Simulation summary

HISS+SOC run on CsK4CuO2S (P4/mmm, #123) finished: lowest q = 0 optical phonon frequency ν_opt (minus sign if imaginary) = 47.21 cm-1